1T-PtSe2 (space group P-3m1) by DFT-LDA (remark: doubtful: it relaxed to a cell whose proportions differ from the given one's by over 8%) → density of states within about 0.4 eV of the Fermi level 0.290 states/eV per atom
MgPbSnS3 (space group P3m1), (11-20) surface, 7.9 Å film by HISS → ionization potential 5.29 eV